{"formula": "Pb2InTe2Br", "sg": "Immm", "xc": "r²SCAN+rVV10", "E_form [eV atom⁻¹]": -0.54}
{"formula": "manganese tin oxide (MnSn3O8)", "sg": "P2_1/c", "xc": "r²SCAN+rVV10", "cell volume per atom [Å³ per atom]": 11.3}
{"formula": "Mg3Sc6Zr2Te14Se2", "sg": "R3m", "case": "interstitial Cu", "xc": "r²SCAN+rVV10", "change in the cell's net magnetic moment due to a single copper interstitial [μB]": 0.00}
{"formula": "Sc-Co-Ga compound ScCo7Ga16", "sg": "P1", "xc": "DFT-r2SCAN", "remark": "the magnetic order is undecided", "highest magnetic moment on any atom [μB]": 0.11, "magnetisation μ0M [T]": 0.01, "absolute spin polarisation at the Fermi level [%]": 1, "energy of the lowest non-ferromagnetic order relative to the ferromagnetic state [meV per magnetic atom]": 0.0}